Simulation summary

Compound & Symmetry & System & Functional & Remark & Result \\
\hline
YMo$_{2}$SbO$_{9}$ & C2/c & Sb$_{Y}$, atomic position 4e: 0, 0.67, 0.25 & DD-RSH-CAM & - & ε(0/-) − E$_{v}$ 4.23 eV; E$_{c}$ − ε(0/-) 1.23 eV \\
brannerite-type ZnV2O6 & C2/m & (100) surface, ending in half a plane of Zn over O & r2SCAN meta-GGA & - & calculated surface band gap 2.62 eV \\
nickel palladium silicide (NiPdSi$_{2}$) & Pmc2$_{1}$ & (0 0 1) surface, outermost layer Si, subsurface NiPd & r2SCAN meta-GGA & - & workfunction 4.9 eV \\
potassium tin oxide (K$_{4}$SnO$_{4}$) & P-1 & H$_{i}$ & r2SCAN with HSE06 band edges & further charges may be stable & number of unpaired electrons in the +1 charge state 0.00; number of unpaired electrons in the 0 charge state 1 \\